Computed values

- Au$_4$CaP$_2$ in Cmmm, orthorhombic: PET-MAD-S 1.6 (machine-learned potential) bulk modulus B$_0$ 97 GPa
- PtFe$_3$Si$_4$ in R3, rhombohedral: PET-OMat-S (machine-learned potential) bulk modulus B$_0$ 188 GPa